Calculated properties

Sr2CaPt in Pnma | r²SCAN | (ρλ)_max (worst transport axis) 52.4 ×10⁻¹⁶ Ω m²
monoclinic In<sub>4</sub>Ga<sub>3</sub>Sn<sub>2</sub> in C2/c | r²SCAN | Ga 4p orbital occupancy per atom 1.9 | centre of gravity of the occupied Ga 4p states with respect to the Fermi energy -3.95 eV | Sn 5s orbital occupancy per atom 1.4 | centre of gravity of the occupied Sn 5s states with respect to the Fermi energy -6.80 eV | Sn 5p orbital occupancy per atom 2.4 | centre of gravity of the occupied Sn 5p states with respect to the Fermi energy -3.17 eV
monoclinic KHgCoCl<sub>5</sub> in C2/c | r²SCAN+U+rVV10 shifted to the HSE06 gap | static index of refraction (electronic only) 1.83 | high-frequency relative permittivity 3.34 | refractive index at 589 nm 1.88 | long-wavelength birefringence 0.075 | birefringence (λ = 589 nm) 0.088 | ν<sub>d</sub> 20
monoclinic Na<sub>2</sub>HfSe<sub>2</sub>S in C2/m | r²SCAN | energy above hull (E<sub>hull</sub>) 4 meV atom⁻¹ | E<sub>coh</sub> per atom 4.35 eV/atom | crystallographic density D<sub>x</sub> 5.07 g cm⁻³ | heat of formation with spin-orbit effects included -1.591 eV/atom
HfZr3P4 in Pm-3m | r²SCAN | Hf 5d partial density of states at the Fermi level per eV per Hf atom 0.62 | Zr 4d partial density of states at the Fermi level per eV per Zr atom 0.75 | P 3p partial density of states at the Fermi level per eV per P atom 0.11
double perovskite CaFeTi<sub>2</sub>O<sub>6</sub> | r²SCAN+U | modulus of the titanium nuclear quadrupole coupling e²Qq/h 14.7 MHz | highest nuclear quadrupole resonance frequency of titanium 3.05 MHz
orthorhombic Sc<sub>2</sub>Ga<sub>2</sub>Al in Fdd2 | r²SCAN | G 54.5 GPa | E 135 GPa | Poisson's ratio 0.24 | crystallographic density D<sub>x</sub> 4.58 g cm⁻³ | bulk modulus of elasticity 87.4 GPa | universal anisotropy index (5G_V/G<sub>R</sub> + K<sub>V</sub>/K<sub>R</sub> − 6) 0.12
Ni5AuGa4 in P4/mmm | r²SCAN | formation energy -0.3 eV/atom
CsSn2VF8 in P-1 | r²SCAN+U | magnitude of the V spin magnetic moment with spin-orbit coupling 1.54 μ_B | net spin magnetic moment including spin–orbit interaction 2.00 μB per formula unit
monoclinic CsAuPSe<sub>2</sub>S in C2/m | r²SCAN+rVV10 | formation energy -0.6 eV/atom
cubic CdUF<sub>6</sub> in Fm-3m | r²SCAN+U | average electron effective mass 5.20 m0
cubic Ra<sub>2</sub>SmBiO<sub>6</sub> in Fm-3m | r²SCAN | cell volume per atom 17 Å3/atom
monoclinic Sr<sub>2</sub>V<sub>3</sub>O<sub>8</sub>(OH) in P2<sub>1</sub>/m | r²SCAN+U | average Bader charge of Sr 1.69 e | average Bader charge of V 2.18 e | average Bader charge of O -1.17 e | average Bader charge of H 0.64 e
monoclinic ordered Sr<sub>3</sub>Sb<sub>1.5</sub>P<sub>0.5</sub> in P2<sub>1</sub>/c | r²SCAN+rVV10 | average Bader charge of Sr 1.40 e | average Bader charge of Sb -2.08 e | average Bader charge of P -2.13 e
rhombohedral K<sub>2</sub>PaTe<sub>3</sub>O<sub>12</sub> in R-3m | r²SCAN | L* value 36 | redness (a*) 0.00 | color parameter b* -10 | C* (CIELAB color) 10
hexagonal Zr<sub>3</sub>Fe<sub>2</sub>Zn<sub>3</sub> in P-62m | r²SCAN | incompressibility 107 GPa
triclinic C<sub>11</sub>H<sub>8</sub>IN<sub>3</sub>O in P-1 | r²SCAN+rVV10 | C45 -2.5 GPa | C46 0.7 GPa | C56 -4.5 GPa
cubic TiCr<sub>2</sub>Mn in F-43m | r²SCAN | incompressibility 97 GPa
orthorhombic Ca<sub>2</sub>Ni<sub>2</sub>Al in Immm | r²SCAN | incompressibility 56 GPa
Y2FeZnC in P4/mmm | r²SCAN | calculated bandgap energy 0.0 eV
rhombohedral Nb<sub>2</sub>VMo<sub>2</sub> in R-3m | r²SCAN | average Bader volume per Nb atom 15.7 Å^3 | average Bader volume per V atom 11.8 Å^3 | average Bader volume per Mo atom 18.4 Å^3
rhombohedral La<sub>3</sub>MgNi<sub>8</sub> in R3m | r²SCAN | average interband ε₂ between 800 and 2500 nm 51
La2Cu2Al in C2/c | r²SCAN | hyperbolic window width 0.00 eV | average interband ε₂ between 800 and 2500 nm 47
tetragonal Ca<sub>2</sub>Rh<sub>5</sub>GaSi<sub>2</sub> in P4/mbm | r²SCAN | absorption cross section per unit volume of a small sphere in water from 400 to 700 nm 19 μm²/μm³ | absorption cross section per unit volume of a small sphere in water from 700 to 1350 nm 5.7 μm²/μm³